DFT results

- ZnCu2GeSe2S2 (space group Pmn21): r2SCAN+SOC spin splitting of the valence band 2 meV, spin-splitting parameter α of the valence band 0.19 eV Å, magnitude of the conduction-band spin splitting 3 meV, conduction-band spin-splitting constant α 0.33 eV Å
- BaBi2Sb (space group C2/m): r2SCAN+rVV10 interband contribution to ε2 at 3 eV 11, interband contribution to ε2 at 5 eV 6.0